1. CdTiO3 (cadmium titanate) (Pnma, No. 62): r²SCAN with independent particles and HSE06's gap independent-particle electronic dielectric constant 5.59, Abbe value 16.9, polarization anisotropy of the absorption onset 0.08 eV, abs. coeff. (589 nm) 0.00 per μm
2. NbO(PO4) (Cc): DFT-r2SCAN highest piezoelectric coupling k² for thickness-longitudinal vibration 28.6 %, maximum longitudinal piezoelectric coefficient d33 19.0 pC/N, maximum longitudinal piezoelectric constant e33 2.81 C m⁻², max. clamped-film piezoelectric constant e31,f 1.16 C m⁻², maximum piezoelectric voltage constant g33 108.0 mV m/N, (e31,f²/ε)_max 7.8 GPa
3. Cu2SbSe4Zn (I-42m, No. 121): DFT-r2SCAN formation energy -0.3 eV per atom
4. CsAsO2 (Cc): DFT-HSE06 calculated minimum direct band gap 4.57 eV
5. Ba2PBr (R-3m): G0W0@r²SCAN (with r²SCAN's spin-orbit coupling added) calculated minimum direct band gap (G0W0+SOC) 2.30 eV, calculated G₀W₀+SOC gap difference Eg(direct) − Eg(fundamental) 0.00 eV
6. intermetallic Li2MgIn2 (P4/mbm, No. 127): DFT-r2SCAN α_sol (flat surface) 22 %, −Re(ε)/Im(ε) at a wavelength of 250 nm 1.82, spectral reflectance at 250 nm 68 %, T_vis (daylight, 10 nm thick film) 19 %
7. ScNiAl2 (Cmcm): phonons alone in PBEsol, at 300 K 300 K mean free path of conduction electrons 9.2 nm
8. ThRh3B2 (P6/mmm): r²SCAN+rVV10 calculated bandgap energy 0.0 eV